Calculated properties

beta-Ga₂O₃, K_Ga, charge +2, spin 2, on the Ga site with 4 O at a mean 1.84 Å, about C1 symmetry, nucleus: O with 2 Ga at 1.87 to 1.96 Å and 1 K at 2.36 Å, 3.69 Å from the atom with the most spin by DFT-HSE06 (remark: a lower, rearranged state exists; the ground state is unsure) → net p spin on the atom (in its PAW sphere) 0.661 electrons
monoclinic ZrO₂, (Hᵢ + Si_Zr) complex, charge 0, spin 1/2, about C1 symmetry, nucleus: O with 1 Si at 1.64 Å and 2 Zr at 2.16 to 2.17 Å, 1.64 Å from the atom with the most spin by DFT-HSE06 (remark: this charge is never the stable one) → net p spin on the atom (in its PAW sphere) 0.027 electrons
monoclinic HfO2 (P21/c), Ba on Hf's site next to a vacancy of O, charge -3, spin 1/2, on the O site with 3 Hf at a mean 2.08 Å, about C1 symmetry, nucleus: O with 4 Hf at 2.11 to 2.41 Å, 2.41 Å from the atom with the most spin by DFT-HSE06 → net p spin on the atom (in its PAW sphere) 0.004 electrons
wurtzite GaN (P63mc), Cr on Ga's site, charge -1, spin 2, about C3v symmetry, nucleus: N with 4 Ga at 1.93 to 1.96 Å, 4.95 Å from the atom with the most spin, mean of 6 alike by DFT-HSE06 → net p spin on the atom (in its PAW sphere) 0.002 electrons
α-quartz SiO2 (P3221), Hf on Si's site next to P on Si's site, charge 0, spin 1/2, about C1 symmetry, nucleus: O with 1 Si at 1.63 Å, 1 P at 1.73 Å and 1 Hf at 2.82 Å, 1.73 Å from the atom with the most spin by DFT-HSE06 (remark: this charge is never the stable one) → net p spin on the atom (in its PAW sphere) 0.128 electrons
sapphire (Al₂O₃), (Y_Al + Mg_Al) complex, charge +1, spin 1, about C1 symmetry, nucleus: O with 3 Al at 1.88 to 2.13 Å, with the most spin by DFT-HSE06 → net p spin on the atom (in its PAW sphere) 0.603 electrons
ZrSiO4 (I41/amd), N on O's site next to a vacancy of O, charge 0, spin 1/2, about Cs symmetry, nucleus: N with 1 Si at 1.64 Å and 2 Zr at 2.11 to 2.12 Å, part of the defect, 1.64 Å from the atom with the most spin by DFT-HSE06 (remark: this charge is never the stable one) → net p spin on the atom (in its PAW sphere) 0.076 electrons
wurtzite ZnO (P63mc), Na on Zn's site next to a vacancy of O, charge 0, spin 1/2, about Cs symmetry, nucleus: O with 4 Zn at 1.93 to 2.01 Å, 4.6 Å from the atom with the most spin by DFT-HSE06 (remark: this charge is never the stable one) → net p spin on the atom (in its PAW sphere) 0.017 electrons
argutite (GeO₂), Ru_Ge, charge +1, spin 3/2, about D2h symmetry, nucleus: O with 2 Ge at 1.90 to 1.95 Å and 1 Ru at 1.91 Å, 1.91 Å from the atom with the most spin, mean of 4 alike by DFT-HSE06 → net p spin on the atom (in its PAW sphere) 0.103 electrons
BN (F-43m), Si on B's site next to a vacancy of B, charge +1, spin 3/2, about Cs symmetry, nucleus: N with 3 B at 1.53 Å, with the most spin by DFT-HSE06 → net p spin on the atom (in its PAW sphere) 0.497 electrons
wurtzite AlN (P6₃mc, #186), (Ge_Al + Ge_Al) complex, charge +1, spin 1/2, about Cs symmetry, nucleus: N with 2 Ge at 1.82 to 2.20 Å and 2 Al at 1.87 Å, 2.2 Å from the atom with the most spin by DFT-HSE06 (remark: this charge is never the stable one) → net p spin on the atom (in its PAW sphere) 0.132 electrons
HfZrO4 (Pc), Al on Hf's site next to Al on Zr's site, polar orthorhombic phase, Hf and Zr in alternate (001) planes, charge -1, spin 1/2, about C1 symmetry, nucleus: O with 1 Al at 1.95 Å, 1 Hf at 2.04 Å and 1 Zr at 2.17 Å, 2.46 Å from the atom with the most spin by DFT-HSE06 (remark: this charge is never the stable one) → net p spin on the atom (in its PAW sphere) 0.085 electrons